DFT results

Compound; Symmetry; System; Functional; Remark; Shortest bond length of As at the dislocation core in the -1 charge state [Å]; q_Löwdin(As) at the dislocation core, defect charge q = -1 [e]; Separation between the most favourable binding site and the centre of the dislocation core in charge state -1 [Å]; Excess Voronoi volume of its most stable site in the clean dislocation core, for charge state -1 [%]
Si; Fd-3m; interstitial As at the Lomer edge dislocation, Burgers vector 1/2⟨110⟩, line along ⟨110⟩, glide plane (001), core structure: 5/7 ring, one defect per 15.4 Å of line; r2SCAN; the crystal between the cell's cores is strongly sheared; 2.26; -0.30; 1.4; 9.0